compound & space group & method & remark & result \\
\hline
monoclinic LaAlSeS & Pm & DFT-PBEsol & doubtful & m$_e$* 0.70 m_e \\
orthorhombic Ge$_3$Sn$_3$C$_2$ & Pmm2 & DFT-HSE06 & without LO-TO splitting & highest-frequency Γ mode without LO–TO splitting 727 cm^-1 \\